When Ta2Te3 (C2/m) is calculated with r2SCAN+D3(BJ), the average interlayer distance d is 7.287 angstrom.

We ran HSE06+D3 on Hf3ZrS2Se6 (Pm) and found that its average interlayer distance d is 6.290 angstrom.

When TaSn4S5Se5 (Cm) is calculated with r2SCAN+D3(BJ), the average interlayer distance d is 6.076 angstrom.

We ran r2SCAN+D3(BJ) on Pt3TiTeSe7 (Cm) and found that its average interlayer distance d is 5.823 angstrom.

We ran r2SCAN+rVV10 on PtNb2Te6 (C2/m) and found that its average interlayer distance d is 6.774 angstrom.

When Ta2WMo2S10 (Cm) is calculated with r2SCAN+D3(BJ), the average interlayer distance d is 6.043 angstrom.

When MnCo2Se6 (C2/m) is calculated with rVV10, the average interlayer distance d is 5.425 angstrom.

We ran r2SCAN+D3(BJ) on TiSnSSe3 (Cm) and found that its average interlayer distance d is 6.066 angstrom.

We ran rVV10 on Zr2TiS4Se2 (Cm) and found that its average interlayer distance d is 5.916 angstrom.

When ZrS3 (P21/m) is calculated with r2SCAN+D3(BJ), the average interlayer distance d is 8.910 angstrom.

When FeTa2S6 (C2/m) is calculated with r2SCAN+rVV10, the average interlayer distance d is 5.972 angstrom.

When InSbS2Se (P21/m) is calculated with HSE06+D3, the average interlayer distance d is 6.434 angstrom.

We ran r2SCAN+D3(BJ) on ZrSe3 (P21/m) and found that its average interlayer distance d is 9.396 angstrom.

When WMo2ReS8 (Cm) is calculated with r2SCAN+D3(BJ), the average interlayer distance d is 6.099 angstrom.

When TiSnTaS6 (Cm) is calculated with r2SCAN+D3(BJ), the average interlayer distance d is 5.801 angstrom.

When HfPtSe3Te (Cm) is calculated with r2SCAN+D3(BJ), the average interlayer distance d is 6.346 angstrom.